Calculated properties

## Sn3Ge2Si3 [P3m1], neutral Ge interstitial, 32-atom cell, from the pure elements
HSE06 results
remark: doubtful: it includes the strain energy of another functional's geometry
defect formation enthalpy ΔHf: 3.19 eV

## HfTi₃Ni₃Si₅ (hafnium titanium nickel silicide) [Pm], neutral titanium vacancy (V_Ti) (next to 4 Ni, 6 Si and 2 Ti), relative to the pure elements, supercell of 24 atoms
PBEsol results
defect formation enthalpy ΔHf: 2.33 eV

## RhPt₂B (rhodium platinum boride) [Pmmn], neutral platinum vacancy (V_Pt), relative to the pure elements, supercell of 32 atoms
PET-MAD-S 1.6 (machine-learned potential) results
defect formation enthalpy ΔHf: 1.33 eV

## Cr-Pd-Au compound CrPd₂Au [P4/mmm], neutral chromium vacancy (V_Cr), relative to the pure elements, supercell of 32 atoms
r²SCAN results
defect formation enthalpy ΔHf: 1.45 eV

## Cu3Ge [P63/mmc], neutral N interstitial, 24-atom cell, Cu-rich
MACE-MPA-0 (machine-learned potential) results
defect formation enthalpy ΔHf: 2.07 eV

## SnPt₂S₂Se₄ [P3m1], neutral sulfur antisite on the platinum site (S_Pt) (next to 6 Se), relative to the pure elements, supercell of 36 atoms
PET-MAD-S 1.6+D3(BJ) (machine-learned potential) results
defect formation enthalpy ΔHf: 2.48 eV

## Bi₅SbSe₂Te₇ [P1], neutral bismuth antisite on the tellurium site (Bi_Te) (site 6 of 7), relative to the pure elements, supercell of 30 atoms
r2SCAN+D3(BJ) results
defect formation enthalpy ΔHf: 1.38 eV

## Ca3MgO4 [Pmmm], neutral O vacancy (site 3 of 3), 32-atom cell, from the pure elements
r²SCAN results
defect formation enthalpy ΔHf: 6.98 eV